Calculated properties

compound, symmetry, case, method, remark, result
tantalum cobalt boride Ta3CoB4, C2/m, -, r²SCAN, -, computed band gap 0.00 eV
epidote (Ca2FeAl2Si3O12(OH)), -, -, r2SCAN+U, -, volume per atom 10.5 Å³ per atom
Mg2AsN3, Cmc21, -, HSE, -, computed direct gap Eg^dir 4.22 eV; computed Eg (with SOC) 4.10 eV
In2TeS5, P-1, -, r2SCAN+rVV10, -, computed band gap 1.32 eV
LiCo(PO4)(OH), P-1, -, r2SCAN+U, -, heat of formation -1.96 eV atom⁻¹
Ga2Ge, C2, -, r²SCAN, -, density 5.60 g/cm^3; decomposition energy (negative if stable) 66 meV/atom; cohesive energy 3.12 eV atom⁻¹; Fermi-level density of states 0.20 per eV per atom
titanium telluride Ti2Te3, C2/m, -, r2SCAN+rVV10, -, max. atomic moment 0.91 μ_B; magnetization 0.18 T; absolute spin polarisation at the Fermi level 81 %; ferromagnetic stabilization energy relative to the lowest competing magnetic order 11 meV per magnetic atom
barium tin arsenide BaSn2As2, R-3m, -, r2SCAN+rVV10, -, bulk modulus B 45 GPa
BiSbS3, R3m, -, r2SCAN+rVV10, -, exfoliation energy 17.6 meV/Å^2; monolayer ionization potential 6.29 eV; net magnetic moment per unit area of a freestanding monolayer 0 μB per nm²; computed smallest direct bandgap minus fundamental bandgap of an isolated layer 0.34 eV; computed Eg(monolayer) − Eg(bulk) 0.34 eV
MgPNS2, P4_1, -, r2SCAN+rVV10, -, volume per atom 23.0 Å³ per atom
MgSc2O4, P4122, -, r2SCAN+U, -, computed band gap 4.58 eV
YCoRu, Imma, -, r²SCAN, -, heat of formation -0.23 eV atom⁻¹
nickel gallium arsenide Ni2GaAs, Pmn2_1, "(012) face, no spin", r²SCAN, -, surface energy 1.28 J/m^2
CdGaBiSe, P-6m2, -, r2SCAN+D4, -, net spin moment 0.00 μB/atom
CuMgMnPtSe4, P-4m2, -, r2SCAN+rVV10, -, max. atomic moment 4.16 μ_B; magnetization 0.00 T; absolute spin polarisation at the Fermi level 0.00 %; ferromagnetic stabilization energy relative to the lowest competing magnetic order -8 meV per magnetic atom
magnesium manganese vanadium oxide Mg10Mn2V3O15, Cm, -, r2SCAN+U, -, shear modulus 117 GPa; elastic modulus (E) 286 GPa
yttrium zirconium bismuth selenide Y2ZrBi2Se, P6_3/mmc, (10-11) face, r²SCAN, perhaps lowered by a distortion, surface energy 0.92 J/m^2
ScTiVN3, Imm2, -, r²SCAN, -, density 5.19 g/cm^3; decomposition energy (negative if stable) 20 meV/atom; cohesive energy 6.43 eV atom⁻¹
Ba2GeSiP4, C2, -, r²SCAN, -, computed direct gap Eg^dir 1.43 eV
B3P3N8, P31c, -, HSE, -, net spin moment 0.00 μB/atom
cadmium tin antimonide CdSnSb2, Pmma, -, r2SCAN+rVV10, -, bulk modulus B 43 GPa
SbAsTe2Se, C2/m, -, r2SCAN+rVV10, -, shear modulus 18 GPa; elastic modulus (E) 43 GPa
zinc tungsten oxide Zn3WO5, Cmc2_1, -, r²SCAN, -, heat of formation -1.63 eV atom⁻¹
BaGeO2, P1, -, r²SCAN, -, density 5.45 g/cm^3; decomposition energy (negative if stable) 78 meV/atom; cohesive energy 5.20 eV atom⁻¹
vanadium chromium silicide VCr3Si8, P4/mmm, (001) face, r²SCAN, -, surface energy 2.46 J/m^2
Cu2MgGeSe4, I-4, "light: sun, lifetime: 1, gap: HSE06, bands: hse06", "a photovoltaic cell's simulation (drift-diffusion, with HSE06's gap and carriers and r2SCAN+rVV10's spectrum)", -, photovoltaic efficiency η in sunlight 17.3 %; open-circuit photovoltage under sunlight 0.66 V; short-circuit responsivity under the solar spectrum 346 mA/W; solar cell fill factor in sunlight 76 %
zirconium molybdenum nitride ZrMo2N4, Pbcn, -, r²SCAN, -, net spin moment 0.00 μB/atom
vanadium molybdenum oxide V2MoO8, P-1, -, HSE, -, computed direct gap Eg^dir 3.01 eV
AgCuFeAlTe4, Pmm2, (103) surface, r2SCAN+rVV10, may be polar, surface energy 0.43 J/m^2
LaHg2 intermetallic, P6/mmm, -, r²SCAN, -, density 11.27 g/cm^3; Fermi-level density of states 0.69 per eV per atom
indium gallium antimonide InGaSb4, F222, -, r2SCAN+rVV10, -, heat of formation 0.04 eV atom⁻¹
nickel manganese iron oxide Ni3MnFe2O8, Imma, -, r2SCAN+U, -, heat of formation -1.55 eV atom⁻¹